Calculated properties

Calculations on hexagonal InLi6Sn (P-6m2, no. 187) (using the Mg6InSn cell parameters) with HSE12s yield a density of states within about 0.2 eV of the Fermi level of 0.423 states/eV per atom. Calculations on NbPt (Amm2) (+1% uniaxial strain along [001], other dimensions held) with r2SCAN+SOC yield a density of states within about 0.2 eV of the Fermi level of 0.868 states/eV per atom. With mBEEF, we obtain for tetragonal Ag2P4Sr (I4/mmm, no. 139) a density of states within about 0.2 eV of the Fermi level of 0.324 states/eV per atom. Calculations on YTiAl4 (F-43m) (on the lattice of YScAl4) with DFT-PBEsol yield a density of states within about 0.2 eV of the Fermi level of 0.514 states/eV per atom, a Drude plasma energy (mean over directions) of 2.493 eV and a resistivity times mean free path, ρλ (mean over directions) of 26.40 10⁻¹⁶ Ω m². Calculations on delafossite CoO2Pt with DFT (LDA) yield a density of states within about 0.2 eV of the Fermi level of 0.205 states/eV per atom, a mean Fermi velocity of 5.737 10⁵ m/s, a Drude plasma energy (mean over directions) of 4.668 eV, a Drude plasma energy (in the basal plane) of 5.715 eV, a resistivity times mean free path, ρλ (mean over directions) of 19.77 10⁻¹⁶ Ω m² and a resistivity times mean free path, ρλ (in the basal plane) of 13.19 10⁻¹⁶ Ω m². Calculations on tetragonal AgCd (P4/mmm, no. 123) with LDA (VWN) yield a density of states within about 0.2 eV of the Fermi level of 0.263 states/eV per atom, a mean Fermi velocity of 14.91 10⁵ m/s, a Drude plasma energy (mean over directions) of 9.074 eV, a Drude plasma energy (in the basal plane) of 9.043 eV, a Drude plasma energy (along c) of 9.136 eV and a resistivity times mean free path, ρλ (mean over directions) of 8.890 10⁻¹⁶ Ω m². With BEEF-vdW, we obtain for γ-AlTi (P4/mmm, no. 123) a density of states within about 0.2 eV of the Fermi level of 0.922 states/eV per atom and a mean Fermi velocity of 3.607 10⁵ m/s. With DFT (LDA), we obtain for cubic Cr2Ta (Fd-3m, no. 227) (-2% strain applied along the [111] axis) a density of states within about 0.2 eV of the Fermi level of 1.053 states/eV per atom. Calculations on ScNi4Au (F-43m) with rVV10 yield a density of states within about 0.2 eV of the Fermi level of 1.121 states/eV per atom. Calculations on trigonal CN3Ta3V (P3m1, no. 156) (using the VW3CN3 cell parameters) with DFT-r2SCAN yield a density of states within about 0.2 eV of the Fermi level of 0.375 states/eV per atom. Calculations on orthorhombic GeIrPt2 (Fmmm, no. 69) with optB88-vdW yield a density of states within about 0.2 eV of the Fermi level of 0.673 states/eV per atom. With DFT (LDA), we obtain for WC-type NNb a density of states within about 0.2 eV of the Fermi level of 0.128 states/eV per atom. Calculations on cubic HfInPtRh (F-43m, no. 216) with DFT-HSE06 yield a density of states within about 0.2 eV of the Fermi level of 0.434 states/eV per atom and a mean Fermi velocity of 6.677 10⁵ m/s. Calculations on Ta2Te (P4/nmm) with DFT (LDA) yield a density of states within about 0.2 eV of the Fermi level of 0.738 states/eV per atom. With TASK, we obtain for cubic BiCuZn (F-43m, no. 216) (using the CuSnBi cell parameters) a density of states within about 0.2 eV of the Fermi level of 0.339 states/eV per atom and a mean Fermi velocity of 9.880 10⁵ m/s. Calculations on cubic CrCu3 (Pm-3m, no. 221) with optB88-vdW+SOC (remark: not the ground state) yield a density of states within about 0.2 eV of the Fermi level of 0.588 states/eV per atom, a largest spin moment on one atom of 3.409 μB and a largest orbital moment on one atom, in size of 0.016 μB.